First-principles data

Mg₁₀Sb₂Te₇ (Imm2, orthorhombic) was studied in DD-r2SCANH with spin-orbit coupling, where its theoretical band gap equals 3.03 eV.